DFT results

According to DFT (r2SCAN), the point defect S_Se (site 2 of 5) in a sheet of ordered W₀.₄Mo₀.₆Se₂ (1 out of 20) (remark: doubtful) has an electron affinity of 4.0 eV. At the DFT (r2SCAN) level, Ta2WCo5 (Pmmm) shows a density of states within about 0.4 eV of the Fermi level of 0.904 states/eV per atom. According to PET-OMAD-S (machine-learned potential), a (110)-oriented surface of Sc₂W₂C₃ (C2/m, monoclinic) (9.1 Å thick) has a surface energy of 2.5 J/m2. At the vdW-DF3-opt2 level, CsSrTeF (P4/nmm, tetragonal) shows an energy of formation of -2.1 eV/atom.